DFT results

1. Mg3N2 in P63/mmc, -2.25% biaxial strain in the (0001) plane: LDA lowest optical phonon at the zone centre (negative if imaginary) 137.4 cm⁻¹